r2SCAN run on triclinic PdAuAl (P-1, #2) finished: palladium 4d density of states at the Fermi energy per eV per palladium atom = 0.20, gold 5d density of states at the Fermi energy per eV per gold atom = 0.070, aluminum 3p density of states at the Fermi energy per eV per aluminum atom = 0.29
r2SCAN run on cubic HoNi4Au (F-43m, #216) finished: holmium 5d density of states at the Fermi energy per eV per holmium atom = 0.45, nickel 3d density of states at the Fermi energy per eV per nickel atom = 0.98, gold 5d density of states at the Fermi energy per eV per gold atom = 0.086
r2SCAN run on cubic TiGa3 (Pm-3m, #221) finished: titanium 3d density of states at the Fermi energy per eV per titanium atom = 1.21, gallium 4s density of states at the Fermi energy per eV per gallium atom = 0.12, gallium 4p density of states at the Fermi energy per eV per gallium atom = 0.20
r2SCAN run on orthorhombic CuAu3Ga2 (Pmmn, #59) finished: copper 3d density of states at the Fermi energy per eV per copper atom = 0.16, gold 5d density of states at the Fermi energy per eV per gold atom = 0.080, gallium 4s density of states at the Fermi energy per eV per gallium atom = 0.12, gallium 4p density of states at the Fermi energy per eV per gallium atom = 0.36
r2SCAN run on tetragonal Ta5AlGe2 (I4/mcm, #140) finished: tantalum 5d density of states at the Fermi energy per eV per tantalum atom = 0.25, aluminum 3p density of states at the Fermi energy per eV per aluminum atom = 0.029, germanium 4s density of states at the Fermi energy per eV per germanium atom = 0.002, germanium 4p density of states at the Fermi energy per eV per germanium atom = 0.045
r2SCAN run on tetragonal Sc4MnPt5 (P4/mmm, #123) finished: scandium 3d density of states at the Fermi energy per eV per scandium atom = 0.45, manganese 3d density of states at the Fermi energy per eV per manganese atom = 0.19, platinum 5d density of states at the Fermi energy per eV per platinum atom = 0.22
r2SCAN+rVV10 run on rhombohedral HgCdPo2 (R3m, #160) finished: mercury 5d density of states at the Fermi energy per eV per mercury atom = 0.002, cadmium 4d density of states at the Fermi energy per eV per cadmium atom = 0.001, polonium 6p density of states at the Fermi energy per eV per polonium atom = 0.019
r2SCAN run on tetragonal La2Cu4AlSn3 (P-4m2, #115) finished: lanthanum 5d density of states at the Fermi energy per eV per lanthanum atom = 0.67, lanthanum 4f density of states at the Fermi energy per eV per lanthanum atom = 0.091, copper 3d density of states at the Fermi energy per eV per copper atom = 0.12, aluminum 3p density of states at the Fermi energy per eV per aluminum atom = 0.35, tin 5s density of states at the Fermi energy per eV per tin atom = 0.026, tin 5p density of states at the Fermi energy per eV per tin atom = 0.37
r2SCAN run on orthorhombic Sr3PtP4 (Immm, #71) finished: strontium 4d density of states at the Fermi energy per eV per strontium atom = 0.12, platinum 5d density of states at the Fermi energy per eV per platinum atom = 0.22, phosphorus 3p density of states at the Fermi energy per eV per phosphorus atom = 0.16
r2SCAN run on Fe3PtP8 (P2/m) finished: iron 3d density of states at the Fermi energy per eV per iron atom = 0.22, platinum 5d density of states at the Fermi energy per eV per platinum atom = 0.12, phosphorus 3p density of states at the Fermi energy per eV per phosphorus atom = 0.091
r2SCAN+rVV10 run on monoclinic TlReOBr4 (C2/m, #12) finished: thallium 6s density of states at the Fermi energy per eV per thallium atom = 0.002, thallium 6p density of states at the Fermi energy per eV per thallium atom = 0.006, rhenium 5d density of states at the Fermi energy per eV per rhenium atom = 0.29, oxygen 2p density of states at the Fermi energy per eV per oxygen atom = 0.13, bromine 4p density of states at the Fermi energy per eV per bromine atom = 0.015
r2SCAN run on tetragonal Ag4Au4Ga (I4/mmm, #139) finished: silver 4d density of states at the Fermi energy per eV per silver atom = 0.049, gold 5d density of states at the Fermi energy per eV per gold atom = 0.075, gallium 4s density of states at the Fermi energy per eV per gallium atom = 0.12, gallium 4p density of states at the Fermi energy per eV per gallium atom = 0.49
r2SCAN run on Nb4GeC2 (Cmcm) finished: niobium 4d density of states at the Fermi energy per eV per niobium atom = 0.57, germanium 4s density of states at the Fermi energy per eV per germanium atom = 0.010, germanium 4p density of states at the Fermi energy per eV per germanium atom = 0.090, carbon 2p density of states at the Fermi energy per eV per carbon atom = 0.079
r2SCAN run on monoclinic LaAg3Ga3 (P21/m, #11) finished: lanthanum 5d density of states at the Fermi energy per eV per lanthanum atom = 0.75, lanthanum 4f density of states at the Fermi energy per eV per lanthanum atom = 0.095, silver 4d density of states at the Fermi energy per eV per silver atom = 0.062, gallium 4s density of states at the Fermi energy per eV per gallium atom = 0.039, gallium 4p density of states at the Fermi energy per eV per gallium atom = 0.39
r2SCAN run on Ba2Mg3AgSn4 (P-4m2) finished: barium 5d density of states at the Fermi energy per eV per barium atom = 0.29, silver 4d density of states at the Fermi energy per eV per silver atom = 0.11, tin 5s density of states at the Fermi energy per eV per tin atom = 0.027, tin 5p density of states at the Fermi energy per eV per tin atom = 0.56
r2SCAN run on KAgPb2 (Cmcm) finished: silver 4d density of states at the Fermi energy per eV per silver atom = 0.027, lead 6s density of states at the Fermi energy per eV per lead atom = 0.031, lead 6p density of states at the Fermi energy per eV per lead atom = 0.37